Calculated properties

LiNa7B4O10 [P1]
functional: PBE
mean Li–neighbor distance (4 nearest neighbors): 2.149 Å